Simulation summary

Ni2Pt8Ge (C2/m) by r2SCAN -> size of the spin moment per nickel atom with spin-orbit interaction included 1.05 μ_B, net spin magnetic moment including spin–orbit interaction 3.31 μB per formula unit